Calculated properties

crystal & symmetry & theory & result \\
\hline
Sc3TiSb4 & Cmmm & r2SCAN meta-GGA & mean Sc Bader volume 12.2 Å³; mean Ti Bader volume 12.6 Å³; mean Sb Bader volume 36.8 Å³ \\
ordered K$_{0.5}$Na$_{0.5}$InBr$_{2}$ & No. 10 & r²SCAN+rVV10 & mean K Bader volume 20.6 Å³; mean Na Bader volume 10.4 Å³; mean In Bader volume 31.8 Å³; mean Br Bader volume 42.2 Å³ \\
ZrFe$_{2}$SiC & No. 63 & r2SCAN meta-GGA & mean Zr Bader volume 12.7 Å³; mean Fe Bader volume 11.5 Å³; mean Si Bader volume 14.7 Å³; mean C Bader volume 12.2 Å³ \\
palladium zinc selenide (Pd$_{8}$Zn$_{2}$Se) & No. 71 & r2SCAN meta-GGA & mean Pd Bader volume 16.3 Å³; mean Zn Bader volume 11.4 Å³; mean Se Bader volume 15.0 Å³ \\